Calculated properties

AgCuCdSnSeS$_3$ (P1, #1), (010) plane strained biaxially by -3%
functional: DFT-PBEsol
E$_{strain}$: 9.742 meV atom⁻¹
average in-plane normal stress (+ tensile, − compressive): -2.249 GPa